Q: What does r2SCAN meta-GGA give for TaSi2 in P6222 (C40 structure, in tension along [2-1-10], other stresses relaxed)?
A: The ΔV/V0 at 15% tensile strain is 10.7 %, the ΔV/V0 at 17.5% tensile strain is 12.3 %, the ΔV/V0 at 20% tensile strain is 13.9 % and the ΔV/V0 at 22.5% tensile strain is 15.3 %.

Q: What does r²SCAN+rVV10 on rev-vdW-DF2 geometries give for an ordered monolayer of the carboxylic acid C8H8O2 (R-COOH → RCOO* + ½ H2, R = benzyl) on bare Co(0001) (3.81 molecules per nm², 2 per cell) (remark: this kind of calculation missed its lab check; such changes were mostly too negative)?
A: The work function shift ΔΦ on coating is -1.28 eV.

Q: What does LAK on r²SCAN geometries give for an O atom (bonded to 1 In and 3 Zn; 3.58 Å from the defect) at two interstitial H from a split H2 (charge 0; as one H on metal and a hydroxyl; the metals nearest to either H are Zn at 1.7 Å, Zn at 1.7 Å, Zn at 2.3 Å, Zn at 2.4 Å and Zn at 2.6 Å) in amorphous In-Zn-O with In:Zn = 1:5 (remark: such values missed their lab check; a learned potential made the glass)?
A: The NQCC C_Q for ¹⁷O is -2.34 MHz.

Task: estimate the transition-state theory on PBEsol result for a lone Pt adatom at a step of V(110) whose edge runs along a close-packed row (remark: the same calculation in r2SCAN+rVV10 missed its lab check on barriers).
Answer: interlayer mass-transport rate per path, hopping mechanism, downward, at 25 °C 6.3e-11 s⁻¹, interlayer mass-transport rate per path, hopping mechanism, downward, at 100 °C 2e-06 s⁻¹, interlayer mass-transport rate per path, hopping mechanism, downward, at 250 °C 0.26 s⁻¹ and interlayer mass-transport rate per path, hopping mechanism, downward, at 400 °C 180 s⁻¹

Task: estimate the r2SCAN meta-GGA result for Ag transport along the coincidence interface of Cu(111) with Ti(0001) (CSL-type match of 4:3 surface cells, in-plane rotation 30°, Ti strain -0.6% and -0.6%) (remark: this method missed its lab check; an idealized interface).
Answer: Arrhenius activation energy for diffusion along [-101], including any point-defect formation term 1.39 eV and Arrhenius activation energy for diffusion along [1-21], including any point-defect formation term 1.39 eV

Q: What does harmonic transition-state theory on rev-vdW-DF2 give for the reaction HfH(cyclo[CCHCHCHCH])Cp(NH)* → HfH(cyclo[CCHCHCHCH])(NH)* + (Cp)* on Hf/N-terminated HfN(100) (remark: this method missed its lab check on barriers; the saddle has no imaginary mode on a rigid slab; the barrier may be too low, as DFT didn't follow the whole path)?
A: The 200 °C forward rate constant, log10(k/s⁻¹) is 2.9, the 300 °C forward rate constant, log10(k/s⁻¹) is 4.5, the 400 °C forward rate constant, log10(k/s⁻¹) is 5.6 and the log10 of the site-normalized backward rate constant in s⁻¹ at unit coverages, 300 °C is 4.6.

Q: What does r²SCAN-D4//ωB97X-D3(BJ) give for the gas-phase conversion of Sn(CH3)4 to Sn(CH3S)(CH3)3 via protonolysis by CH3SH with release of CH4?
A: The enthalpy change from reactants to products at 298 K is -87.6 kJ/mol.

Q: What does RPBE//rev-vdW-DF2 give for CH3CH(CH3)N* → CH3CH(CH2)N* + H* on Co/Si-terminated CoSi2(110)?
A: The activation energy from the adsorbed reactant is 1.32 eV.